Calculated properties

r²SCAN+rVV10 run on monoclinic Rb2BrCl5 (P21/m) finished: magnetic moment = 0.00 μB per atom
r2SCAN run on PrH2 (Fm-3m) finished: formation energy = -0.72 eV per atom; vs measured: formation enthalpy -200 kJ/mol, or -0.691 eV/atom (single crystal, 298 K)
r2SCAN run on Ca2BiTaO6 (P21), (100) surface finished: surface energy = 1.01 J/m²
r²SCAN+rVV10 run on tetragonal CdZnSb4 (P41) finished: formation energy = -0.03 eV per atom